Calculated properties

Compound; Symmetry; Method; Result
tetragonal Sr2Pd4Ge3As; P-4m2, No. 115; r²SCAN; "per-atom electron population of the occupied Pd(4d) states 9.3; occupied Pd 4d band centre relative to EF -3.52 eV; per-atom electron population of the occupied Ge(4s) states 1.6; occupied Ge 4s band centre relative to EF -8.69 eV; per-atom electron population of the occupied Ge(4p) states 3.0; occupied Ge 4p band centre relative to EF -3.05 eV"
orthorhombic LaAuSnTe3; Cmcm, No. 63; r2SCAN+rVV10; "per-atom electron population of the occupied La(5d) states 2.0; per-atom electron population of the occupied La(4f) states 0.2; barycentre of the filled part of the La 4f band referenced to the valence band edge Ev -1.47 eV; per-atom electron population of the occupied Au(5d) states 9.7; barycentre of the filled part of the Au 5d band referenced to the valence band edge Ev -4.25 eV; per-atom electron population of the occupied Sn(5s) states 1.9"
tetragonal LaAu4Al4; P4_2/nmc, No. 137; r²SCAN; "per-atom electron population of the occupied La(5d) states 2.1; occupied La 5d band centre relative to EF -2.48 eV; per-atom electron population of the occupied La(4f) states 0.2; occupied La 4f band centre relative to EF -2.04 eV; per-atom electron population of the occupied Au(5d) states 9.6; occupied Au 5d band centre relative to EF -5.53 eV"
triclinic C12H17BO4S; P-1, No. 2; r2SCAN+rVV10; "per-atom electron population of the occupied O(2p) states 4.5; barycentre of the filled part of the O 2p band referenced to the valence band edge Ev -4.62 eV; per-atom electron population of the occupied S(3p) states 3.8; barycentre of the filled part of the S 3p band referenced to the valence band edge Ev -3.42 eV"
BaAlNbO5; C2/c; r²SCAN; "per-atom electron population of the occupied Ba(5p) states 5.9; barycentre of the filled part of the Ba 5p band referenced to the valence band edge Ev -9.83 eV; per-atom electron population of the occupied Al(3p) states 0.7; barycentre of the filled part of the Al 3p band referenced to the valence band edge Ev -2.99 eV; per-atom electron population of the occupied Nb(4d) states 2.5; barycentre of the filled part of the Nb 4d band referenced to the valence band edge Ev -3.46 eV"
orthorhombic Cu2CdGeSe2S2; Fmm2, No. 42; r²SCAN; "per-atom electron population of the occupied Ge(4p) states 2.2; per-atom electron population of the occupied Se(4p) states 4.8; barycentre of the filled part of the Se 4p band referenced to the valence band edge Ev -3.58 eV; per-atom electron population of the occupied S(3p) states 4.8; barycentre of the filled part of the S 3p band referenced to the valence band edge Ev -4.13 eV"
monoclinic Bi2CrSe4; C2/m, No. 12; r2SCAN+rVV10; "per-atom electron population of the occupied Bi(6s) states 1.9; occupied Bi 6s band centre relative to EF -11.47 eV; per-atom electron population of the occupied Bi(6p) states 2.3; per-atom electron population of the occupied Cr(3d) states 4.8; occupied Cr 3d band centre relative to EF -2.27 eV; per-atom electron population of the occupied Se(4p) states 4.6"
orthorhombic Ba4Zn3Ga; Pmm2, No. 25; r²SCAN; "per-atom electron population of the occupied Ga(4p) states 3.6; occupied Ga 4p band centre relative to EF -1.44 eV"
monoclinic CmMo2O7F; P2/c, No. 13; r²SCAN; "per-atom electron population of the occupied O(2p) states 4.7; barycentre of the filled part of the O 2p band referenced to the valence band edge Ev -2.92 eV; per-atom electron population of the occupied F(2p) states 5.5; barycentre of the filled part of the F 2p band referenced to the valence band edge Ev -3.71 eV"
monoclinic SrPt3Sb2; C2/m, No. 12; r²SCAN; "per-atom electron population of the occupied Pt(5d) states 9.2; occupied Pt 5d band centre relative to EF -3.33 eV; per-atom electron population of the occupied Sb(5s) states 1.7; occupied Sb 5s band centre relative to EF -10.14 eV; per-atom electron population of the occupied Sb(5p) states 3.5; occupied Sb 5p band centre relative to EF -4.16 eV"
triclinic Na2LiMnCl6; P1, No. 1; r2SCAN+U; "per-atom electron population of the occupied Mn(3d) states 5.0; barycentre of the filled part of the Mn 3d band referenced to the valence band edge Ev -3.77 eV; per-atom electron population of the occupied Cl(3p) states 5.6; barycentre of the filled part of the Cl 3p band referenced to the valence band edge Ev -1.84 eV"
hexagonal Ba5Al5Si; P-6m2, No. 187; r²SCAN; "per-atom electron population of the occupied Ba(5p) states 6.0; occupied Ba 5p band centre relative to EF -14.01 eV; per-atom electron population of the occupied Al(3p) states 2.6; occupied Al 3p band centre relative to EF -2.15 eV; per-atom electron population of the occupied Si(3p) states 4.1; occupied Si 3p band centre relative to EF -0.77 eV"
tetragonal Ti4FeGe3; I4/mcm, No. 140; r²SCAN; "per-atom electron population of the occupied Ge(4p) states 3.2; occupied Ge 4p band centre relative to EF -3.44 eV"
monoclinic Zn2NiIrO6; P2_1/c, No. 14; r2SCAN+U; "per-atom electron population of the occupied Zn(3d) states 9.9; barycentre of the filled part of the Zn 3d band referenced to the valence band edge Ev -5.12 eV; per-atom electron population of the occupied Ni(3d) states 8.2; barycentre of the filled part of the Ni 3d band referenced to the valence band edge Ev -3.16 eV; per-atom electron population of the occupied Ir(5d) states 6.1; barycentre of the filled part of the Ir 5d band referenced to the valence band edge Ev -4.89 eV"
LaHBrF; R-3m; r2SCAN+rVV10; "per-atom electron population of the occupied Br(4p) states 5.3; barycentre of the filled part of the Br 4p band referenced to the valence band edge Ev -1.21 eV; per-atom electron population of the occupied F(2p) states 5.5; barycentre of the filled part of the F 2p band referenced to the valence band edge Ev -4.55 eV"
Sc4C2BiP; P-6m2; r²SCAN; "per-atom electron population of the occupied Sc(3d) states 1.7; per-atom electron population of the occupied C(2p) states 3.5; occupied C 2p band centre relative to EF -1.85 eV; per-atom electron population of the occupied Bi(6s) states 1.8; occupied Bi 6s band centre relative to EF -11.11 eV; per-atom electron population of the occupied Bi(6p) states 3.5"
monoclinic Y4Au2In5; P2/m, No. 10; r²SCAN; "per-atom electron population of the occupied Y(4d) states 2.1; occupied Y 4d band centre relative to EF -2.30 eV; per-atom electron population of the occupied Au(5d) states 9.5; occupied Au 5d band centre relative to EF -5.29 eV; per-atom electron population of the occupied In(5s) states 1.2; occupied In 5s band centre relative to EF -5.61 eV"
triclinic C12H15ClN2OS; P-1, No. 2; r2SCAN+rVV10; "per-atom electron population of the occupied N(2p) states 3.4; barycentre of the filled part of the N 2p band referenced to the valence band edge Ev -3.81 eV; per-atom electron population of the occupied S(3p) states 3.9; barycentre of the filled part of the S 3p band referenced to the valence band edge Ev -2.91 eV; per-atom electron population of the occupied Cl(3p) states 5.1; barycentre of the filled part of the Cl 3p band referenced to the valence band edge Ev -3.64 eV"
monoclinic Rb3SbCl6; P2_1/c, No. 14; r2SCAN+rVV10; "per-atom electron population of the occupied Rb(4p) states 6.0; barycentre of the filled part of the Rb 4p band referenced to the valence band edge Ev -9.53 eV; per-atom electron population of the occupied Sb(5s) states 2.0; barycentre of the filled part of the Sb 5s band referenced to the valence band edge Ev -6.87 eV; per-atom electron population of the occupied Sb(5p) states 1.9; per-atom electron population of the occupied Cl(3p) states 5.6"
tetragonal BiSnMoO6; P4_2nm, No. 102; r2SCAN+U; "per-atom electron population of the occupied Bi(6s) states 1.7; barycentre of the filled part of the Bi 6s band referenced to the valence band edge Ev -8.65 eV; per-atom electron population of the occupied Bi(6p) states 1.2; barycentre of the filled part of the Bi 6p band referenced to the valence band edge Ev -5.06 eV; per-atom electron population of the occupied Sn(5s) states 0.7; barycentre of the filled part of the Sn 5s band referenced to the valence band edge Ev -7.94 eV"
tetragonal La2InSb4; P-4m2, No. 115; r2SCAN+rVV10; "per-atom electron population of the occupied La(5d) states 2.2; occupied La 5d band centre relative to EF -2.91 eV; per-atom electron population of the occupied La(4f) states 0.2; occupied La 4f band centre relative to EF -1.86 eV; per-atom electron population of the occupied In(5s) states 1.1; occupied In 5s band centre relative to EF -6.78 eV"
monoclinic Au5Sn6; C2/m, No. 12; r²SCAN; "per-atom electron population of the occupied Au(5d) states 9.6; occupied Au 5d band centre relative to EF -5.06 eV; per-atom electron population of the occupied Sn(5s) states 1.7; occupied Sn 5s band centre relative to EF -6.95 eV; per-atom electron population of the occupied Sn(5p) states 2.5; occupied Sn 5p band centre relative to EF -3.33 eV"
tetragonal Sr2InBiN; P4/mmm, No. 123; r2SCAN+rVV10; "per-atom electron population of the occupied Bi(6p) states 4.4; occupied Bi 6p band centre relative to EF -1.93 eV; per-atom electron population of the occupied N(2p) states 4.4; occupied N 2p band centre relative to EF -2.48 eV"
hexagonal Zr6CuAl2; P-62m, No. 189; r²SCAN; "per-atom electron population of the occupied Zr(4d) states 3.1; occupied Zr 4d band centre relative to EF -1.38 eV; per-atom electron population of the occupied Cu(3d) states 9.6; occupied Cu 3d band centre relative to EF -3.92 eV; per-atom electron population of the occupied Al(3p) states 2.4; occupied Al 3p band centre relative to EF -1.94 eV"
tetragonal YPu4O10; I4/m, No. 87; r2SCAN+U; "per-atom electron population of the occupied O(2p) states 4.7; occupied O 2p band centre relative to EF -3.02 eV"
La2CoGaSn; P4/mmm; r²SCAN; "per-atom electron population of the occupied Sn(5p) states 2.9; occupied Sn 5p band centre relative to EF -1.28 eV"
orthorhombic La2CuGa3; Pmm2, No. 25; r²SCAN; "per-atom electron population of the occupied Ga(4s) states 1.1; occupied Ga 4s band centre relative to EF -6.28 eV; per-atom electron population of the occupied Ga(4p) states 2.3; occupied Ga 4p band centre relative to EF -1.91 eV"
K2NaPuF8; I4/mmm; r2SCAN+U; "per-atom electron population of the occupied F(2p) states 5.5; barycentre of the filled part of the F 2p band referenced to the valence band edge Ev -1.52 eV"
monoclinic In2SnSbTe4; P2/m, No. 10; r2SCAN+rVV10; "per-atom electron population of the occupied Te(5p) states 4.2; occupied Te 5p band centre relative to EF -3.19 eV"
tetragonal CaSnSi4O10; P4/ncc, No. 130; r²SCAN; "per-atom electron population of the occupied O(2p) states 5.2; barycentre of the filled part of the O 2p band referenced to the valence band edge Ev -4.22 eV"
monoclinic Ca2Ag2F7; C2/m, No. 12; r²SCAN; "per-atom electron population of the occupied Ag(4d) states 9.6; barycentre of the filled part of the Ag 4d band referenced to the valence band edge Ev -1.73 eV; per-atom electron population of the occupied F(2p) states 5.8; barycentre of the filled part of the F 2p band referenced to the valence band edge Ev -3.33 eV"
Zn6Ga8Sn; R-3; r²SCAN; "per-atom electron population of the occupied Sn(5s) states 1.6; occupied Sn 5s band centre relative to EF -6.26 eV; per-atom electron population of the occupied Sn(5p) states 2.2; occupied Sn 5p band centre relative to EF -3.21 eV"